Within DFT-PBE, hexagonal close-packed Zr is found to have an electronic density of states near the Fermi level (within about 0.4 eV) of 1.123 states/eV per atom. hexagonal TaWS$_4$ (P$\bar{6}$m2) was studied in DFT (LDA), where its electronic density of states near the Fermi level (within about 0.4 eV) equals 0.333 states/eV per atom.